Simulation summary

| crystal | space group | functional | result |
|---|---|---|---|
| RbHgICl2 | Pmmn | r2SCAN+rVV10 | average atomic basin volume of rubidium from Bader analysis 27.5 Å^3; average atomic basin volume of mercury from Bader analysis 22.9 Å^3; average atomic basin volume of iodine from Bader analysis 49.8 Å^3; average atomic basin volume of chlorine from Bader analysis 29.4 Å^3 |
| Na2Co2(C2O4)3·2H2O | P21/c | r2SCAN+U+rVV10 | average atomic basin volume of sodium from Bader analysis 8.5 Å^3; average atomic basin volume of cobalt from Bader analysis 9.5 Å^3; average atomic basin volume of hydrogen from Bader analysis 1.7 Å^3; average atomic basin volume of carbon from Bader analysis 5.1 Å^3; average atomic basin volume of oxygen from Bader analysis 16.1 Å^3 |
| Mo3Mn3C | Fd-3m | r²SCAN | average atomic basin volume of molybdenum from Bader analysis 14.8 Å^3; average atomic basin volume of manganese from Bader analysis 12.2 Å^3; average atomic basin volume of carbon from Bader analysis 9.5 Å^3 |
| Cu2PdGa | P4/mmm | r²SCAN | average atomic basin volume of copper from Bader analysis 11.8 Å^3; average atomic basin volume of palladium from Bader analysis 16.2 Å^3; average atomic basin volume of gallium from Bader analysis 12.3 Å^3 |
| monoclinic Sc2TiTe4 (scandium titanium telluride) | No. 12 | r2SCAN+rVV10 | average atomic basin volume of scandium from Bader analysis 11.8 Å^3; average atomic basin volume of titanium from Bader analysis 12.8 Å^3; average atomic basin volume of tellurium from Bader analysis 39.2 Å^3 |
| orthorhombic As1 Te1 Y1 | No. 62 | r2SCAN+rVV10 | average atomic basin volume of yttrium from Bader analysis 15.5 Å^3; average atomic basin volume of arsenic from Bader analysis 24.8 Å^3; average atomic basin volume of tellurium from Bader analysis 35.0 Å^3 |
| monoclinic MoZn intermetallic | No. 11 | r²SCAN | average atomic basin volume of molybdenum from Bader analysis 16.1 Å^3; average atomic basin volume of zinc from Bader analysis 13.3 Å^3 |
| monoclinic Ti3Cu4Ga2 intermetallic | No. 12 | r²SCAN | average atomic basin volume of titanium from Bader analysis 10.9 Å^3; average atomic basin volume of copper from Bader analysis 14.9 Å^3; average atomic basin volume of gallium from Bader analysis 16.4 Å^3 |
| tetragonal La5Ir2Sn intermetallic | No. 140 | r²SCAN | average atomic basin volume of lanthanum from Bader analysis 25.8 Å^3; average atomic basin volume of iridium from Bader analysis 31.1 Å^3; average atomic basin volume of tin from Bader analysis 43.8 Å^3 |
| orthorhombic Br2 I2 Pd1 Rb2 | No. 25 | r2SCAN+rVV10 | average atomic basin volume of rubidium from Bader analysis 28.4 Å^3; average atomic basin volume of palladium from Bader analysis 25.4 Å^3; average atomic basin volume of iodine from Bader analysis 48.5 Å^3; average atomic basin volume of bromine from Bader analysis 39.1 Å^3 |
| PtZr6N4 | Cmcm | r²SCAN | average atomic basin volume of platinum from Bader analysis 27.8 Å^3; average atomic basin volume of zirconium from Bader analysis 13.1 Å^3; average atomic basin volume of nitrogen from Bader analysis 12.9 Å^3 |
| trigonal K3Bi2PaO9 (potassium bismuth protactinium oxide) | No. 164 | r²SCAN | average atomic basin volume of potassium from Bader analysis 17.7 Å^3; average atomic basin volume of bismuth from Bader analysis 12.4 Å^3; average atomic basin volume of protactinium from Bader analysis 15.2 Å^3; average atomic basin volume of oxygen from Bader analysis 14.9 Å^3 |